Cs3Nd(PO4)2 (space group P21/m) by r²SCAN (remark: 4f moments left out) → net magnetization 0.00 μB per atom
Ni₃Fe₂(SeO₃)₆·2H₂O (space group P1̄) by r2SCAN+U → net magnetization 0.00 μB per atom